According to HSE06, a Sr-on-Zr substitution (SrZr) in baddeleyite (ZrO$_2$) (charge -1, spin 1/2, about C1 symmetry, nucleus: Zr with 7 O at 2.05 to 2.25 Å, 3.14 Å from the atom with the most spin) (remark: this charge is never the stable one) has a C$_Q$(⁹¹Zr) of -20.5 MHz, an asymmetry of the EFG tensor of 0.59, a net unpaired spin inside the atomic Voronoi polyhedron of -0.004 electrons, a s contribution to the site's PAW-sphere spin magnetisation of -0.001 electrons and an integrated d spin density inside the atomic PAW sphere of -0.003 electrons.
At the r2SCAN on HSE06 geometries level, Mg on Hf's site next to W on Hf's site in HfZrO4 in Pc (polar orthorhombic phase, Hf and Zr in alternate (001) planes, charge -2, spin 1, about C1 symmetry, nucleus: Zr with 7 O at 2.07 to 2.31 Å, 3.4 Å from the atom with the most spin) (remark: not checked against measurements) shows a C$_Q$(⁹¹Zr) of -20.2 MHz.